Calculated properties

DFT-HSE06 predicts that Ag incorporated on the Sr sublattice (Ag(Sr)) (8-fold site) in triclinic Sr₂B₂S₅ (P1, No. 1) (1 in 8) has an a-axis length of 5.243 Å, a length of lattice vector b of 6.190 Å, a unit-cell parameter c of 8.248 Å, an average distance from the impurity site to the 8 nearest atoms of 2.925 Å and a ΔV/V (per-atom volumes) of -3.076 %.
r²SCAN+rVV10 predicts that rhombohedral GeBi₂Te₄ (R-3m, No. 166) has an a-axis length of 4.335 Å and a unit-cell parameter c of 42.08 Å. Experimentally, GeBi2Te4 (R-3m) has a = 4.318, c = 41.259 Å (trigonal, XRD).
DFT-PBEsol gives N incorporated on the O sublattice (N(O)) (site 2 of 4) in hexagonal strontium monoaluminate (P6₃, No. 173) (1 in 24) an a-axis length of 8.927 Å, a unit-cell parameter c of 8.370 Å, an average distance from the impurity site to the 2 nearest atoms of 1.848 Å and a ΔV/V (per-atom volumes) of 0.683 %.
DFT-r2SCAN gives Pb incorporated on the Mn sublattice (Pb(Mn)) in monoclinic Ac₂MnNiO₆ (C2/m, No. 12) (1 in 4) an a-axis length of 9.752 Å, a length of lattice vector b of 5.603 Å, a unit-cell parameter c of 5.672 Å, an average distance from the impurity site to the 6 nearest atoms of 2.109 Å and a ΔV/V (per-atom volumes) of 4.576 %.
DFT-r2SCAN predicts that I incorporated on the Cl sublattice (I(Cl)) (site 1 of 2) in tetragonal Cs₂NiBrCl₅ (I4mm, No. 107) (5% I) has an a-axis length of 7.455 Å, a unit-cell parameter c of 9.912 Å, a mean distance between the dopant and the closest atom of 2.620 Å and a ΔV/V (per-atom volumes) of 1.275 %.
DFT-r2SCAN gives trigonal Rh₃Ge₂ (P-3m1, No. 164) an a-axis length of 4.071 Å and a unit-cell parameter c of 5.221 Å.
DFT-r2SCAN predicts that In substituting for Sn in Ba3LaSn2O9 (P-3m1) (1 in 4) has an a-axis length of 6.056 Å, a unit-cell parameter c of 7.521 Å, an average distance from the impurity site to the 6 nearest atoms of 2.125 Å and a ΔV/V (per-atom volumes) of 0.244 %.
DFT-r2SCAN gives triclinic BaAgF₅ (P-1, No. 2) an a-axis length of 4.357 Å, a length of lattice vector b of 6.838 Å and a unit-cell parameter c of 7.680 Å.
DFT-r2SCAN predicts that monoclinic Cd₃SeTe₂ (Cm, No. 8) has an a-axis length of 15.04 Å, a length of lattice vector b of 4.546 Å and a unit-cell parameter c of 12.78 Å.
DFT-HSE06 gives Cl incorporated on the S sublattice (Cl(S)) in orthorhombic NaCNS (Pnma, No. 62) (1 in 8) an a-axis length of 13.50 Å, a length of lattice vector b of 4.084 Å, a unit-cell parameter c of 5.706 Å, a mean distance between the dopant and the closest atom of 2.150 Å and a ΔV/V (per-atom volumes) of 0.302 %.
DFT-r2SCAN predicts that Mo incorporated on the Ga sublattice (Mo(Ga)) in tetragonal digallium pentatelluride (I4/m, No. 87) (1 in 8) has an a-axis length of 8.128 Å, a unit-cell parameter c of 6.983 Å, an average distance from the impurity site to the 4 nearest atoms of 2.636 Å and a ΔV/V (per-atom volumes) of 0.451 %.
DFT-PBEsol gives Ag incorporated on the Ni sublattice (Ag(Ni)) (site 3 of 4) in trigonal Co₄Ni₂Cu (P3m1, No. 156) (25% Ag) an a-axis length of 2.501 Å, a unit-cell parameter c of 28.50 Å, an average distance from the impurity site to the 12 nearest atoms of 2.630 Å and a ΔV/V (per-atom volumes) of 4.990 %.
DFT-r2SCAN predicts that tetragonal LaMn₂BSi₂ (P4/mmm, No. 123) (remark: doubtful: the cell may not be fully relaxed) has an a-axis length of 3.992 Å and a unit-cell parameter c of 5.509 Å.
DFT-r2SCAN gives Zn substituting for B (site 2 of 2) in Al4B3As7 (Imm2) (1 in 6) an a-axis length of 3.737 Å, a length of lattice vector b of 26.52 Å, a unit-cell parameter c of 5.450 Å, an average distance from the impurity site to the 4 nearest atoms of 2.428 Å and a ΔV/V (per-atom volumes) of 3.266 %.
rVV10 predicts that Sn substituting for Sb (site 2 of 2) in GeSbF5 (P1) (1 in 4) has an a-axis length of 5.855 Å, a length of lattice vector b of 6.033 Å, a unit-cell parameter c of 7.129 Å, an average distance from the impurity site to the 5 nearest atoms of 2.171 Å and a ΔV/V (per-atom volumes) of -1.321 %.
DFT-PBEsol predicts that ScMnRh2 (Fm-3m) has an a-axis length of 6.175 Å, a crystallographic density Dx of 8.624 g cm⁻³, a mean nearest-neighbor separation of 2.674 Å and a separation of the closest pair of atoms of 2.674 Å.
DFT-r2SCAN gives Zn incorporated on the Ga sublattice (Zn(Ga)) in cubic W₃Ga (Pm-3n, No. 223) (1 in 8) an a-axis length of 4.971 Å, an average distance from the impurity site to the 12 nearest atoms of 2.772 Å and a ΔV/V (per-atom volumes) of -0.098 %.
DFT-r2SCAN gives Ca incorporated on the Zn sublattice (Ca(Zn)) in zinc aluminate spinel (1 in 8) an a-axis length of 8.126 Å, an average distance from the impurity site to the 4 nearest atoms of 2.102 Å and a ΔV/V (per-atom volumes) of 1.741 %.
DFT-r2SCAN predicts that Pd2AsSe (P21/c) has an a-axis length of 7.968 Å, a length of lattice vector b of 6.302 Å and a unit-cell parameter c of 5.822 Å.
DFT-r2SCAN predicts that Ta2AuAl (Immm) has an a-axis length of 3.902 Å, a length of lattice vector b of 3.919 Å and a unit-cell parameter c of 8.767 Å.
DFT-r2SCAN predicts that Zn incorporated on the Cu sublattice (Zn(Cu)) in chalcopyrite copper gallium ditelluride (1 in 10) has an a-axis length of 6.057 Å, a unit-cell parameter c of 12.11 Å, an average distance from the impurity site to the 4 nearest atoms of 2.652 Å and a ΔV/V (per-atom volumes) of 1.595 %.
DFT-r2SCAN gives Fe substituting for Ag in L12 Pt3Ag (Pm-3m) (1 in 8) an a-axis length of 3.958 Å, an average distance from the impurity site to the 12 nearest atoms of 2.752 Å and a ΔV/V (per-atom volumes) of -0.745 %.
DFT-r2SCAN gives Pb incorporated on the Ti sublattice (Pb(Ti)) (site 3 of 3) in rhombohedral Zr₂Ti₅N₇ (R-3m, No. 166) (6.67% Pb) an a-axis length of 3.113 Å, a unit-cell parameter c of 53.01 Å, an average distance from the impurity site to the 6 nearest atoms of 2.378 Å and a ΔV/V (per-atom volumes) of 3.701 %.
DFT-r2SCAN gives Ga substituting for In (site 3 of 3) in InAlSb2 (Pm) (1 in 12) an a-axis length of 7.766 Å, a length of lattice vector b of 4.484 Å, a unit-cell parameter c of 10.98 Å, an average distance from the impurity site to the 4 nearest atoms of 2.679 Å and a ΔV/V (per-atom volumes) of -0.798 %.
DFT-r2SCAN gives monoclinic Sr₂HfZrSb₄ (P2/m, No. 10) an a-axis length of 7.443 Å, a length of lattice vector b of 4.296 Å, a unit-cell parameter c of 7.970 Å, a crystallographic density Dx of 6.391 g cm⁻³, a mean nearest-neighbor separation of 3.037 Å and a Sr–neighbour distance averaged over the 6 closest atoms of 3.301 Å.
DFT-r2SCAN predicts that P incorporated on the N sublattice (P(N)) in tetragonal Ba₂IrAgN (P4/mmm, No. 123) (1 in 6) has an a-axis length of 5.869 Å, a unit-cell parameter c of 3.864 Å, an average distance from the impurity site to the 2 nearest atoms of 2.187 Å and a ΔV/V (per-atom volumes) of 4.711 %.
DFT-r2SCAN predicts that Co incorporated on the Ru sublattice (Co(Ru)) in tetragonal MgRuAs (P4/nmm, No. 129) (1 in 8) has an a-axis length of 4.105 Å, a unit-cell parameter c of 5.961 Å, an average distance from the impurity site to the 12 nearest atoms of 2.689 Å and a ΔV/V (per-atom volumes) of -1.382 %.
DFT-r2SCAN predicts that Ga incorporated on the Ge sublattice (Ga(Ge)) in pyroxene CaZnGe₂O₆ (1 in 8) has an a-axis length of 10.17 Å, a length of lattice vector b of 8.937 Å, a unit-cell parameter c of 5.432 Å, an average distance from the impurity site to the 4 nearest atoms of 1.842 Å and a ΔV/V (per-atom volumes) of -0.216 %.
DFT-HSE06 gives monoclinic Mg₂Cd₄SSe₅ (Pm, No. 6) an a-axis length of 7.380 Å, a length of lattice vector b of 4.273 Å and a unit-cell parameter c of 10.46 Å.
DFT-r2SCAN gives cubic Ti₃Ir (Fm-3m, No. 225) an a-axis length of 6.263 Å, a crystallographic density Dx of 9.078 g cm⁻³, a mean nearest-neighbor separation of 2.712 Å and a separation of the closest pair of atoms of 2.712 Å.
DFT-r2SCAN predicts that Ba3ZrTa2O9 (P4/mmm) has an a-axis length of 4.128 Å and a unit-cell parameter c of 12.40 Å.
DFT-r2SCAN gives SrRuGe3 (I4mm) an a-axis length of 4.472 Å and a unit-cell parameter c of 10.14 Å.